LiGaTe2 in I4/mcm, tetragonal by HSE -> ρ 5.154 g/cm3, ⟨dNN⟩ 2.823 angstrom, unit-cell parameter a 7.970 angstrom, cell length c 6.733 angstrom, mean distance between the lithium site and the 10 closest atoms 3.373 angstrom
Sc2HfCu in P4/mmm, tetragonal, uniaxially strained by +0.5% along [001] by HSE -> lowest optical phonon frequency at Γ (imaginary shown as negative) 61.28 1/cm
ordered Si0.75Ge0.25O2 in R-3, rhombohedral by optB88-vdW -> theoretical band gap 2.17 eV
Na2LaAgI6 in P-3m1 by GGA-PBEsol -> theoretical band gap 2.68 eV
Sr2PtO4 in Cmmm, orthorhombic by rMS-RPBEl -> formation energy -1.73 eV/atom
ordered SnS0.75Se0.25 in Pmmm, orthorhombic by r²SCAN -> max. Γ phonon freq. (computed cell) 209.6 1/cm
TiIrRh2 in P4/mmm by HSE -> atomic volume 13.9 Å³ per atom
ordered TaMo0.5W0.5C in P3m1, trigonal by r²SCAN -> electrical resistivity at 300 K 17.0 μΩ-cm